First-principles data

[WC] BaTiN2 (P4/nmm), on the lattice of BaHfN2: calculated smallest direct gap = 0.892 eV